DFT results

r²SCAN predicts that CsHgZnF6 (Imma, orthorhombic) has an average volume of cesium atoms by Bader partitioning of 39.1 Å^3, an average volume of mercury atoms by Bader partitioning of 16.6 Å^3, an average volume of zinc atoms by Bader partitioning of 7.8 Å^3 and an average volume of fluorine atoms by Bader partitioning of 15.4 Å^3. r²SCAN gives TiRhPtAl (I-4m2) a principal EFG component Vzz at the Ti site of -0.37 ×10²¹ V/m², an EFG asymmetry parameter η at the Ti site of 0.00, an absolute value of eQV_zz/h at the titanium nucleus of 2.21 MHz, a Ti NQR frequency ν_NQR (highest line) of 0.473 MHz, a principal EFG component Vzz at the Rh site of -3.56 ×10²¹ V/m² and an EFG asymmetry parameter η at the Rh site of 0.00. r2SCAN+rVV10 gives Pb8O5(PO4)2 (C2/m, monoclinic) an electron effective mass along an axis tilted 3 degrees from [10−1] of 0.28 m₀ and an electron effective mass perpendicular to that direction of 0.44 m₀. HSE06 predicts that Na5Ca2Al(PO4)4 (Cc, monoclinic) has a bandgap calculated with spin–orbit coupling (SOC) of 6.62 eV. r2SCAN+rVV10 gives C13H21NO4S (C2) a formation enthalpy of -0.27 eV atom⁻¹. r²SCAN gives Y4MgAl3 (P4/mmm) a real permittivity ε′ at 633 nm of -1.9 and an optical dielectric constant (imaginary part, 633 nm) of 31. r²SCAN gives Ti4Rh3Zn (P4/mmm, tetragonal) a density of states at the Fermi level of 0.83 per eV per atom. r2SCAN+rVV10 shifted to the HSE06 gap gives C12H11ClN4O (P-1, triclinic) a long-wavelength index of refraction of 1.82, an ε∞ of 3.32, an index of refraction at 589 nm of 1.88, a static electronic birefringence of 0.400, a refractive-index anisotropy at 589 nm of 0.476 and a Vd of 17. r²SCAN gives CsCl-type DyCd a Drude plasma frequency of 4.18 eV, a root-mean-square Fermi velocity of 4.38 ×10⁵ m/s and a bulk resistivity × electron mean free path of 13.1 ×10⁻¹⁶ Ω m². r²SCAN predicts that Mg2B (R-3m, rhombohedral) has a B 2p orbital occupancy per atom of 3.0 and a centre of gravity of the occupied B 2p states with respect to the Fermi energy of -4.16 eV. r²SCAN predicts that BaLaZn2 (P4/mmm, tetragonal) has a compression modulus of 34 GPa. r²SCAN predicts that Y2Rh3IrGe4 (P-4m2, tetragonal) (remark: metallic, and in good metals electrons carry most of the heat) has a Pugh ratio (K/G) of 2.00, a compressional wave velocity of 5.20 km s⁻¹, a S-wave velocity VS of 2.85 km s⁻¹, a mean sound velocity vm of 3.18 km s⁻¹, a Debye temperature (ΘD) of 365 K and a lower limit of lattice thermal conductivity of 0.90 W/(m K). r²SCAN predicts that MgNi4Al3 (R-3m, rhombohedral) has a volume-normalised absorption cross-section of a small spherical particle in water over 400–700 nm of 22 μm²/μm³ and a volume-normalised absorption cross-section of a small spherical particle in water over 700–1350 nm of 8.5 μm²/μm³. r²SCAN gives Sc2InSi (Amm2) a mean imaginary dielectric constant ε₂ due to interband transitions at wavelengths of 800 to 2500 nm of 22. r2SCAN+U gives HgNp(PO4)2 (C2/m) a Np local moment of 2.61 Bohr magnetons. r²SCAN gives ordered Na0.5Li1.5TiO3 (C2/m, monoclinic) a dNN(Ti–O) of 1.94 Å, a dNN(Li–O) of 2.07 Å and a dNN(Na–O) of 2.23 Å. r²SCAN gives Sc2NbCo2 (Immm, orthorhombic) a compression modulus of 114 GPa. r²SCAN gives LaNiGe2 (Cmmm) a wavelength of the reflectance dip of 430 nm and a reflectivity at the bottom of the spectral dip of 39 %. HSE06 gives Sr6P3N (R-3, rhombohedral) a calculated lowest direct bandgap of 1.74 eV and a bandgap calculated with spin–orbit coupling (SOC) of 1.54 eV. r²SCAN predicts that CaPdIn4 (Pmma) has a N_3d(EF) of Ca in states/(eV·Ca atom) of 0.24, a N_4d(EF) of Pd in states/(eV·Pd atom) of 0.22, a N_5s(EF) of In in states/(eV·In atom) of 0.14 and a N_5p(EF) of In in states/(eV·In atom) of 0.23. r²SCAN gives Na4Al3Ge3O12Cl (P-43n) an energy separation between the two highest valence bands of 0.00 eV. r²SCAN gives Hf2Zr3Ni2 (C2/m) an unscreened intraband plasma energy of 2.74 eV, a minimum principal-axis bare plasma energy ħω_p,min of 2.44 eV, a lowest plasmon energy ħω_pl of 16.35 eV, a quasi-static Q_LSPR (−ε1/ε2) at 633 nm of 0.01, a solar absorptance αs (opaque) of 41 % and a daylight transmission at 10 nm thickness of 20 %. r²SCAN predicts that Fe15Pd (Pm-3m) has a wavelength of the reflectance dip of 440 nm and a reflectivity at the bottom of the spectral dip of 49 %. r2SCAN+rVV10 gives Na2LiIBr6 (P1) an absolute value of eQV_zz/h at the iodine nucleus of 2597 MHz and an I NQR frequency ν_NQR (highest line) of 777 MHz.